First-principles data

Si, fluorine–oxygen defect pair (Fᵢ–Oᵢ), charge -1, Cs symmetry, local vibrational mode: the highest of 2, an asymmetric Si-O-Si stretch by r²SCAN -> ω_harm 989 1/cm, harmonic vibrational frequency (64-site supercell, single k-point) 1000 1/cm, harmonic vibrational frequency with ¹⁸O substituted for ¹⁶O at the defect O atom 946 1/cm
SiO₂ (amorphous, surface OH: 4.1 nm⁻²), band of the bend of OH bonded to Hf and Si (one mode per cell) at the reacting site after the step O-H* + HfCl4 → O-HfCl3* + HCl, in-plane cell area of 1.5 nm² by r²SCAN+rVV10 (remark: such values missed their lab check in r2SCAN+rVV10; one small patch, and a learned potential made the glass; the product may have lower forms) -> harmonic vibrational wavenumber ν̃ 1206 1/cm, harmonic frequency ω of the deuterated analog (D for H) 928 1/cm
MgO, boron–hydrogen defect pair (B_{Mg}–Hᵢ), charge +2, Cs symmetry, local vibrational mode: the 4th highest of 7, a bend or wag of H across its bond to O by r²SCAN -> ω_harm 944 1/cm, harmonic vibrational frequency with the defect's ¹¹B replaced by ¹⁰B 946 1/cm
zinc-blende AlAs (space group F-43m), O on As's site next to Si on Al's site, charge +1, C3v symmetry, local vibrational mode: the highest of 5, 2-fold degenerate by r²SCAN -> ω_harm 479 1/cm, harmonic vibrational frequency (64-site supercell, single k-point) 478 1/cm, harmonic vibrational frequency with ¹⁸O substituted for ¹⁶O at the defect O atom 459 1/cm
NH₂/NH-terminated β-Si₃N₄(0001) (6.0 NH₂ nm⁻², 6.0 NH nm⁻²), band of the antisymmetric N-H stretch of NH2 bonded to Hf and Si (mixed with the N-H stretch of weakly hydrogen-bonded NH bonded to two Si; one mode per cell) at the reacting site after the step N-H* + Hf(NEtMe)4 → N-Hf(NEtMe)3* + HNEtMe, in-plane cell area of 1.5 nm² by r²SCAN+rVV10 (remark: such values missed their lab check in r2SCAN+rVV10; the product may have lower forms) -> harmonic vibrational wavenumber ν̃ 3526 1/cm, harmonic frequency ω of the deuterated analog (D for H) 2592 1/cm
ordered Hf₀.₅Zr₀.₅O₂ (space group Pc), gallium–hydrogen defect pair (Ga_{Hf}–Hᵢ), polar orthorhombic phase, Hf and Zr in alternate (001) planes, charge 0, C1 symmetry, local vibrational mode: the highest of 2, mainly a stretch of O-H by RPBE at r²SCAN's lattice -> ω_harm 3334 1/cm
hydroxylated α-Al₂O₃(0001) (15.3 bridging OH/nm²), band of the O-H stretch of OH bonded to two Al (the lower in wavenumber of 2 such; one mode per cell) at the reacting site before the step O-H* + SiH3(NSi2H6) → O-SiH3* + disilazane, in-plane cell area of 1.4 nm² by r²SCAN+rVV10 (remark: such values missed their lab check in r2SCAN+rVV10) -> harmonic vibrational wavenumber ν̃ 3806 1/cm, 0→1 transition wavenumber (Morse oscillator estimate) 3619 1/cm, harmonic frequency ω of the deuterated analog (D for H) 2769 1/cm
clean AlN(10-10), band of the free N-H stretch of weakly hydrogen-bonded NH2 bonded to Al and N (one mode per cell) at the reacting site after the step N2H4(g) → N2H3* + H* (at two bonded surface atoms (bare Al and bare N)), in-plane cell area of 1.2 nm² by GGA-PBEsol (remark: the product may have lower forms) -> harmonic vibrational wavenumber ν̃ 3349 1/cm
hydroxylated monoclinic HfO2(001), with 7.6 bridging OH per nm², band of the O-H stretch of hydrogen-bonded OH bonded to two Hf (the higher in wavenumber of 2 such; one mode per cell) at the reacting site after the step O-H* + HfCl4 → O-HfCl3* + HCl, 1.1 nm² cell by rev-vdW-DF2 (remark: such values missed their lab check in r2SCAN+rVV10; the product may have lower forms) -> harmonic vibrational wavenumber ν̃ 3363 1/cm
hydrogen-covered (100) face of Si₀.₅Ge₀.₅ (2×1 phase, one H bound to each dimer atom), gain peak (mostly the antisymmetric deformation of CH3 bonded to Si) in the infrared difference spectrum (after less before, reacting groups only, field normal to the surface, 20 cm-1 line width) of the step Si-H* + SiMe3(NMe2) → Si-SiMe3* + HNMe2, in-plane cell area of 1.2 nm² by r²SCAN+rVV10 (remark: one random arrangement of the alloy; the product may have lower forms) -> harmonic vibrational wavenumber ν̃ 1433 1/cm
gaseous COF2⁻, doublet, anion of: carbonyl fluoride by ωB97X-D3(BJ) -> harmonic normal-mode frequency no. 1 of 6 counted from the lowest 435 1/cm, harmonic normal-mode frequency no. 2 of 6 counted from the lowest 458 1/cm, harmonic normal-mode frequency no. 3 of 6 counted from the lowest 636 1/cm, harmonic normal-mode frequency no. 4 of 6 counted from the lowest 789 1/cm, harmonic normal-mode frequency no. 5 of 6 counted from the lowest 818 1/cm, harmonic normal-mode frequency no. 6 of 6 counted from the lowest 1597 1/cm
gaseous Rh(O)H2, name: dihydridooxorhodium by ωB97X-D3(BJ) -> harmonic normal-mode frequency no. 1 of 6 counted from the lowest 462 1/cm, harmonic normal-mode frequency no. 2 of 6 counted from the lowest 568 1/cm, harmonic normal-mode frequency no. 3 of 6 counted from the lowest 719 1/cm, harmonic normal-mode frequency no. 4 of 6 counted from the lowest 922 1/cm, harmonic normal-mode frequency no. 5 of 6 counted from the lowest 2196 1/cm, harmonic normal-mode frequency no. 6 of 6 counted from the lowest 2239 1/cm
4H-CSi, beryllium–oxygen defect pair (Be_{Si}–Oᵢ), 4H polytype, charge -2, Cs symmetry, local vibrational mode: the highest of 5, mainly a stretch of C-O by PBEsol at r²SCAN's lattice -> ω_harm 1169 1/cm
bare Mo(110), band of the scissor of CH2 bonded to C and S (one mode per cell) at the reacting site after the step EtSH → SEt* + H* (EtSH dissociates at a bond to H), 1.1 nm² cell by r²SCAN+rVV10 (remark: such values missed their lab check in r2SCAN+rVV10; the product may have lower forms) -> harmonic vibrational wavenumber ν̃ 1445 1/cm